First-principles data

When BaNiPu2S4 (Cmcm, No. 63) is calculated with r²SCAN, the formation energy per atom is -1.95 eV per atom.
We ran r²SCAN on Ga3SrZn (I4mm, No. 107) and found that its formation energy per atom is -0.45 eV per atom.
When Ir2Mg3Si3 (Pnma, No. 62) is calculated with r²SCAN, the formation energy per atom is -0.54 eV per atom.
We ran r2SCAN+rVV10 on CsNdS4 (P4/nbm) and found that its formation energy per atom is -1.47 eV per atom.
We ran r2SCAN+rVV10 on Ag2CeCl8Rb (P-1, No. 2) and found that its formation energy per atom is -1.56 eV per atom.
When CrH2C4PO4 (Cmce, No. 64) is calculated with r2SCAN+rVV10, the formation energy per atom is -0.60 eV per atom.
When BeTe (P42/mnm) is calculated with r²SCAN, the formation energy per atom is -0.40 eV per atom.
When CsNa4Ag3F12 (Im-3) is calculated with r²SCAN, the formation energy per atom is -2.17 eV per atom.
When Ba2F2O (P42/mcm, No. 132) is calculated with r²SCAN, the formation energy per atom is -3.51 eV per atom.
When K4Pa3Se8U (R-3m, No. 166) is calculated with r2SCAN+rVV10, the formation energy per atom is -1.58 eV per atom.
We ran r²SCAN on BaBiLaO6Sr (P-1, No. 2) and found that its formation energy per atom is -2.59 eV per atom.
We ran r²SCAN on C3V5Zn2 (R-3m, No. 166) and found that its formation energy per atom is -0.47 eV per atom.
We ran r²SCAN on O3PRb3S (R3c, No. 161) and found that its formation energy per atom is -2.08 eV per atom.
When C2SiV3 (P63/mmc, No. 194) is calculated with r²SCAN, the formation energy per atom is -0.57 eV per atom.
We ran r2SCAN+rVV10 on BiLa7S5 (Cmcm, No. 63) and found that its formation energy per atom is -2.07 eV per atom.
When F6LiNaTc (P-31c, No. 163) is calculated with r²SCAN, the formation energy per atom is -2.81 eV per atom.